Calculated properties

barium bismuth oxide (BaBiO₃) [P1̄] / r²SCAN / bulk modulus: 87 GPa; vs measured: BaBiO3 (C2/m): bulk modulus = 157 GPa (high-pressure X-ray diffraction)
SrRh3O6 [P21/m] / GGA-PBEsol (remark: the magnetic order is undecided) / net moment: 0.04 μB/atom